compound  space group  system  method  remark  result
rutile TiO₂  -  gallium-vacancy pair (Ga(Ti)–Vac(O)), charge 0, spin 1/2, about C1 symmetry, nucleus: Ti with 6 O at 1.86 to 2.03 Å, 2.83 Å from the atom with the most spin  r²SCAN on HSE06 geometries  not checked against measurements; the defect's images may have set the spin's place  quadrupole coupling constant eQV_zz/h for titanium-47 23.1 MHz
Ga on As's site near the interface of Al2O3 on As-terminated GaAs(001)  -  9.4 Å into the GaAs from interface 2, the lower As-terminated (001) face of GaAs against Al2O3, at a site bonded to 4 Ga  HSE06  one site in one model; one charge is only metastable; not converged with the cell's size; this method missed its lab check  +2/+1 trap level above the GaAs valence band edge -0.24 eV; E_C − E_t (+2/+1, GaAs) 1.49 eV; E_t − E_v (+2/+1), a-Al₂O₃ 3.47 eV; CTL (+2/+1) depth below the a-Al₂O₃ CBM 1.97 eV; +1/0 trap level above the GaAs valence band edge -0.02 eV; E_C − E_t (+1/0, GaAs) 1.27 eV
non-crystalline SiO₂ with F, in reconstructed form  -  one impact of a neutral 5 eV O atom, 0° incidence (along the normal), aimed 0.1 Å from the top Si atom, passing an F 0.8 Å above the top at 0.89 Å and an Si 0.4 Å below the top at 0.10 Å, slab temperature 0 K, depths from the uppermost host atom, positive into the slab  r²SCAN molecular dynamics  one trajectory, not a mean; a learned potential made the glass  distance of the incident particle from the nearest target atom 66.5 fs into the simulation 1.81 angstrom; distance of the incident particle from the nearest target atom 92.8 fs into the simulation 1.39 angstrom; distance of the incident particle from the nearest target atom 118.5 fs into the simulation 1.47 angstrom; distance of the incident particle from the nearest target atom 156.3 fs into the simulation 1.47 angstrom; distance of the incident particle from the nearest target atom 198.7 fs into the simulation 1.61 angstrom
the transition state of the gas-phase abstraction Ni(dmap)2 + CH3 → Ni(CH3N(CH2)CH2CH(CH3)O)(dmap) + CH4  -  doublet path; dmap: 1-dimethylamino-2-propoxide  ωB97X-D3(BJ)  spin-contaminated  absolute frequency of the imaginary mode 1782 cm⁻¹; Hirshfeld group charge Q of the atoms originating from the first reactant 0.04 e; net spin population on the first reactant fragment 0.49
the reaction NH3* → NH2* + H* on Mo(321) precovered with 1.2 C6H6 per nm²  -  1.67 nm² cell  harmonic transition-state theory on rev-vdW-DF2  this method missed its lab check on clean surfaces' barriers; any barrier to entering the layer is left out  base-10 logarithm of the reaction probability per incident gas molecule at 300 °C, if not blocked by the layer 0.0
amorphous In-Zn mixed oxide with a molar In-to-Zn ratio of 1:3  -  In atom (bonded to 6 O; 3.59 Å from the defect) at interstitial H (charge -1; as H on metal; nearest metals Zn at 1.6 Å, In at 1.9 Å, Zn at 2.4 Å, Zn at 3.1 Å and Zn at 3.4 Å)  HSE06 on r²SCAN geometries  such values missed their lab check, which had only other elements; a learned potential made the glass; usually not the lowest form at this charge  indium-115 quadrupolar coupling C_Q 83 MHz
subsurface interstitial F under the Si-terminated ZrSi2(021) surface  -  axes c < a < b, the most weakly bound atom of an adsorbed layer of 9.8 F atoms/nm² (6 per cell), with the others left on the surface, most stable site up to 2.58 Å deep  r²SCAN+rVV10 on rescaled rev-vdW-DF2 geometries  the same calculation in rev-vdW-DF2 missed its lab check on pure metals; metastable, as a structure with a displaced host atom lies lower  energy with respect to surface-adsorbed F 2.78 eV
pristine Cu(111)  -  O atom (bonded to P, and to Cu of the surface) of intact adsorbed PO(OMe)3, adsorbate coverage of 1.14 per nm²  RPBE ΔSCF on r²SCAN+rVV10 geometries  its lab check passed, but had no case like this  BE(O 1s) relative to the Fermi edge with single-line experimental calibration 531.89 eV
C1 Ta1  Fm3̄m  vacancy-mediated osmium diffusion, substituting for Ta, as a complex with a vacant Ta site  PBEsol on r²SCAN geometries  the same calculation in r2SCAN missed its lab check  E_a for diffusion at constant c_v 4.66 eV
MgZnO₂, Pmc2₁ phase, with 6.25% of O replaced by Cl (2.6 × 10^21 cm^-3)  -  ordered alloy, periodic array of neutral dopants, site beside 2 Mg and 2 Zn, at the undoped r2SCAN lattice, site symmetry m, no spin-orbit coupling  LAK on r²SCAN geometries  not checked against measurements; another form is close in energy, and other methods may prefer it  doped-to-undoped band velocity ratio at the Fermi surface, corrected for supercell band folding 1; unfolded spectral weight at the Fermi wave vector k_F 95 %; Cl band character at E_F 3.0 %; site-projected band weight at the Fermi surface (replaced atom, before doping) 3.5 %
Co1 Si1  P2₁3  free-standing (110) nanofilm (thickness 0.62 nm), 12-layer slab, both surfaces Si-terminated, cut 0.58 Å above the underlying Co/Si layer, ordered H overlayer at 3.7 atoms/nm² on the upper surface only  PBEsol on rescaled r²SCAN geometries  functionals differ widely on its moments  Fermi-level DOS normalized per conductor atom 0.637 states/(eV atom)
amorphous Ga-Zn oxide (Ga:Zn = 1:2)  -  H atom (of a hydroxyl; nearest O at 1.002 and 1.60 Å; its O has Ga at 1.85 Å (which has 4 O), Zn at 2.00 Å (4 O), Zn at 2.32 Å (5 O)) at interstitial H (charge +1; as a hydroxyl; nearest metals Zn at 2.2 Å, Ga at 2.5 Å, Zn at 2.5 Å, Zn at 2.9 Å and Ga at 3.0 Å)  r2SCAN  such values missed their lab check, which had only other elements; a learned potential made the glass  ²H quadrupolar coupling constant (C_Q) 0.187 MHz; quadrupolar asymmetry parameter η_Q 0.08